Simulation summary

With SevenNet-l3i5 (machine-learned potential), we obtain for Cu2AlB2 (space group No. 65) a bulk modulus K of 172 GPa.
Calculations on AsNbO4 (space group No. 65) with MACE-MPA-0 (machine-learned potential) yield a bulk modulus K of 137 GPa.
Calculations on Pb3SeTe2 (space group No. 187) with MACE-MPA-0 (machine-learned potential) yield a bulk modulus K of 38 GPa.
With MACE-MPA-0 (machine-learned potential), we obtain for InAlO3 (space group R3m) a bulk modulus K of 178 GPa.
Calculations on Zn4WO7 (space group No. 216) with DFT (PBEsol) yield a bulk modulus K of 162 GPa.
With PET-MAD-S 1.6 (machine-learned potential), we obtain for InAl2Sb3 (space group P3m1) a bulk modulus K of 48 GPa.
Calculations on ordered InSe0.75S0.25 (space group No. 156) with PBE+D3(BJ) yield a bulk modulus K of 29 GPa.
Calculations on LiBr (space group No. 194) with DFT (r2SCAN) yield a bulk modulus K of 28 GPa. Experiment gives LiBr (NaCl structure, Fm-3m) a bulk modulus of 23.8 GPa (298 K, adiabatic).
Calculations on alpha-cristobalite SiO2 with DFT (PBEsol) yield a bulk modulus K of 13 GPa. In experiments on it, the bulk modulus is 16.4 GPa (α-cristobalite, 298 K, adiabatic, Voigt-Reuss-Hill average).
Calculations on HfWO5 (space group No. 31) with MACE-MPA-0 (machine-learned potential) yield a bulk modulus K of 173 GPa.
With GFN1-xTB (tight binding), we obtain for ordered NiGe0.125Si0.875 (space group No. 6) (remark: doubtful: it relaxed to a cell whose proportions differ from the given one's by over 8%) a bulk modulus K of 93 GPa.
With MACE-MPA-0 (machine-learned potential), we obtain for Sc2ZrO5 (space group No. 36) a bulk modulus K of 152 GPa.
Calculations on NbMo (space group No. 221) with MACE-MPA-0 (machine-learned potential) yield a bulk modulus K of 254 GPa.
Calculations on TiTaRu4 (space group No. 216) with MACE-MPA-0 (machine-learned potential) yield a bulk modulus K of 252 GPa.
With DFT (PBEsol), we obtain for Ga2AsBi (space group No. 156) a bulk modulus K of 53 GPa.
With EAM (force field), we obtain for B2 PdTi a bulk modulus K of 150 GPa.